With a photodiode's simulation (drift-diffusion, with HSE06's gap and AMSET on r²SCAN's bands), we obtain for monoclinic SrBiO3 a photodiode bandwidth of 8.87 GHz, a bandwidth-efficiency product of 8.87 GHz, a saturation current density of 1308.2 A/cm² and a quantum efficiency at 580 nm of 100 %. With a photodiode's simulation (drift-diffusion, with HSE06's gap and AMSET on r²SCAN's bands), we obtain for NaZnAs in P4/nmm a photodiode bandwidth of 4.65 GHz, a bandwidth-efficiency product of 4.65 GHz, a saturation current density of 380.4 A/cm² and a quantum efficiency at 193 nm of 100 %.